Calculated properties

## Ru(0001) surface with a 1/4 ML p(2×2) oxygen adlayer in hcp hollow sites, C atom (bonded to 2 H, O and C; one of 3 alike) of intact adsorbed (3-aminopropyl)triethoxysilane, coverage 0.57 per nm²
PBEsol ΔSCF on r²SCAN+rVV10 geometries results
remark: not checked against measurements; the hole is probably overscreened in this small cell
core-level C 1s binding-energy shift (relative to C bonded to 2 H, O and C in gaseous APTES, after adding the adsorbate-free surface's work function): 0.57 eV

## hydroxylated (-111) face of monoclinic-phase ZrO$_{2}$ bearing 4.5 bridging OH groups per square nanometer, C atom (in C5H7O2; bonded to O and 2 C; one of 2 alike) of reacted acetylacetone (enol) (split into C5H7O2 (on Zr) and H (on O)), coverage 0.75 per nm²
r²SCAN ΔSCF on r²SCAN+rVV10 geometries results
remark: not checked against measurements; other products may be lower; less sure, as electrons probably drifted into a level that the hole pulls down
carbon 1s core-level binding-energy shift relative to C bonded to O and 2 C in gaseous Hacac, C-O 1.25 Å, C-C 1.43 to 1.50 Å: -1.15 eV
final-state (screening) part of the C 1s shift (relative to C bonded to O and 2 C in gaseous Hacac, C-O 1.25 Å, C-C 1.43 to 1.50 Å): -1.45 eV